DFT results

PBEsol run on rhombohedral Li3CoO in R-3m, rhombohedral finished: magnetic moment = 0.40 μ_B/atom
PBEsol run on trigonal SrMnTeO6 (11-20) surface in P312, trigonal, 10.2 Å film finished: magnetic moment = 0.33 μ_B/atom
rev-vdW-DF2 run on HfV2SnS8 in Pm, sheet, 2 layers finished: magnetic moment = 0.17 μ_B/atom
vdW-DF2 run on SrMnO3 in Pm-3m finished: magnetic moment = 0.60 μ_B/atom
SOGGA run on tetragonal Nb4Mo3Cr (110) surface in P4/mmm, tetragonal, 4.5 Å film finished: magnetic moment = 0.24 μ_B/atom
MS-PBEl run on UAl3 in Pm-3m, (111) surface, 4.9 Å film (remark: not the ground state) finished: magnetic moment = 0.70 μ_B/atom
r2SCAN+rVV10 run on CuSnO3 in Pmma finished: magnetic moment = 0.20 μ_B/atom
SOGGA11 run on Cs2LiDyBr6 in P4/mmm finished: magnetic moment = 0.50 μ_B/atom
HSE06 run on Pr2Pt2In in P4/mbm finished: magnetic moment = 0.83 μ_B/atom
SCAN run on rhombohedral copper chromium disulfide (11-20) surface in R3m, rhombohedral, 6.9 Å film finished: magnetic moment = 0.75 μ_B/atom
r2SCAN run on Cu2FeAlO4 in P-3m1, (11-20) surface, 7.0 Å film finished: magnetic moment = 0.62 μ_B/atom
PBEsol run on hexagonal U3Fe2PtGa3 in P-6, hexagonal (remark: doubtful) finished: magnetic moment = 0.31 μ_B/atom
HSE06 run on Ir6NiGa5 in Immm finished: magnetic moment = 0.15 μ_B/atom
HSE06 run on FeCu8 in I4/mmm, (001) surface, 3.5 Å film (remark: not the ground state) finished: magnetic moment = 0.39 μ_B/atom
HSEsol run on monoclinic KRuPb2O6 (010) surface in P21/c, monoclinic, 6.3 Å film finished: magnetic moment = 0.10 μ_B/atom
PBEsol run on tetragonal Rh3Ni (100) surface in I4/mmm, tetragonal, 3.7 Å film (remark: doubtful) finished: magnetic moment = 0.38 μ_B/atom
BEEF-vdW run on Fe5Sn3 in Cmmm finished: magnetic moment = 1.20 μ_B/atom
r2SCAN run on tetragonal CoAg2Al2 (110) surface in I4mm, tetragonal, 14.6 Å film finished: magnetic moment = 0.24 μ_B/atom
HSE06 run on Mn2Au3Al in P4mm, (110) surface, 7.1 Å film finished: magnetic moment = 1.49 μ_B/atom
HSE06 run on orthorhombic FePd3Cu (001) surface in Cmcm, orthorhombic, 3.9 Å film finished: magnetic moment = 0.92 μ_B/atom
HSE06 run on monoclinic CoCuAl in P21/m, monoclinic finished: magnetic moment = 0.59 μ_B/atom
r2SCAN run on monoclinic cobalt pyrovanadate (110) surface in C2/m, monoclinic, 9.8 Å film finished: magnetic moment = 0.55 μ_B/atom
r2SCAN run on hexagonal UAu2 in P6/mmm, hexagonal (remark: not the ground state) finished: magnetic moment = 0.88 μ_B/atom
r2SCAN+rVV10 run on trigonal BaMnPtO6 (11-20) surface in P312, trigonal, 5.1 Å film finished: magnetic moment = 0.11 μ_B/atom
rMS-RPBEl run on PbFe2SnO6 in Pmn21, (110) surface, 8.9 Å film (remark: not the ground state) finished: magnetic moment = 0.81 μ_B/atom
r2SCAN+rVV10+SOC run on trigonal RuPt2O6 in P-31m, trigonal finished: magnetic moment = 0.22 μ_B/atom
PBEsol run on L12 PtNi3 finished: magnetic moment = 0.59 μ_B/atom [observed: saturation moment per atom 0.38 μB (Cu3Au type (L1_2), ordered, annealed, ordered; extrapolated to 0 K)]
r2SCAN run on CsVS3, (100) film, about 10 Å thick (on the ordered crystal's own axes), with O for the outermost S finished: magnetic moment = 0.20 μ_B/atom
r2SCAN run on orthorhombic Ni5In (100) surface in Cmmm, orthorhombic, 5.5 Å film finished: magnetic moment = 0.46 μ_B/atom
PBEsol run on rhombohedral PrAlH6 in R-3m, rhombohedral finished: magnetic moment = 0.25 μ_B/atom
PBEsol run on Ta6NbCo6 in R-3m, (10-11) surface, 4.2 Å film finished: magnetic moment = 0.13 μ_B/atom
PBEsol run on trigonal FeCo3 (10-10) surface in P-3m1, trigonal, 4.2 Å film finished: magnetic moment = 1.95 μ_B/atom